Sn₂CdPbTe₄ (space group P2/m), -2.4% uniaxial strain along [001], other dimensions held by HSE => strain energy per atom 4.469 meV per atom, axial stress under uniaxial loading (tensile positive) -1.889 GPa